Simulation summary

Calculations on polar orthorhombic Hf0.5Zr0.5O2 with Ti substituting for 6.25% of the cations ((111) film, 0% biaxial strain, Hf15Zr15Ti2O64 SQS cell, homogeneous polarization switching via the tetragonal phase) with r2SCAN (remark: not checked against measurements) yield an energy barrier for polarization reversal of 55.8 meV per formula unit, an energy of the switched state referenced to the as-built state, dopants staying on the same sites of 2.6 meV per formula unit and a Ps = ΔP/2 along the c axis of 50.6 μC/cm2. With HSE06 on r²SCAN+rVV10 geometries, we obtain for La,F-codoped polar orthorhombic Hf0.5Zr0.5O2 (Pca2₁) with La on 12.5% of cation sites and F on 6.25% of anion sites (cell relaxed to zero stress, single Hf14Zr14La4O60F4 SQS, all units switched together through Pbcm, oxygen penetrating the cation planes) (remark: not checked against measurements) an energy barrier for polarization reversal of 175.3 meV per formula unit. Calculations on polar Pca2₁ ZrO2 containing Ca on 3.12% of cation sites together with compensating O-site vacancies on 1.56% of O sites ((111) film, +1% biaxial strain, Zr31CaO63 SQS cell, homogeneous polarization switching via Pbcm with O crossing the cation planes) with r2SCAN (remark: not checked against measurements) yield an energy barrier for polarization reversal of 147.4 meV per formula unit, an energy of the switched state referenced to the as-built state, dopants staying on the same sites of -0.6 meV per formula unit and a Ps = ΔP/2 along the c axis of 68.3 μC/cm2. With HSE06 on r²SCAN+rVV10 geometries, we obtain for wurtzite AlN with Lu on 33.3% of the cation sites ((0001) film at +3% biaxial strain, one quasi-random Al32Lu16N48 cell, lowest unconstrained path found for polarization reversal in 48 formula units) (remark: not checked against measurements) an energy barrier for polarization reversal of 37.5 meV per formula unit.